First-principles data

Cr–Cu pair (neutral atoms, isolated), lowest electronic state found, relative to the separated-atom limit by scalar-relativistic Hartree-Fock (remark: not checked against measurements) → two-body interaction energy at 0.25 Å separation 7559.5 eV, two-body interaction energy at 0.3 Å separation 4878.8 eV, two-body interaction energy at 0.35 Å separation 3326.3 eV, two-body interaction energy at 0.4 Å separation 2367.2 eV, two-body interaction energy at 0.45 Å separation 1646.4 eV, two-body interaction energy at 0.5 Å separation 1149.7 eV
clean (111) facet of Cu2O, ordered monolayer of the amine C6H7N (R-NH2 → RNH2*, R = phenyl) by BEEF-vdW on rev-vdW-DF2 geometries (remark: not checked against measurements; a non-stoichiometric surface may be more stable; a small difference, which magnifies errors; at one density or more, not every molecule is bonded to the surface; at one density or more, includes a rearrangement of the surface) → incremental reaction energy per added molecule (3.23 → 4.84 nm⁻², negative if exothermic) -0.1 eV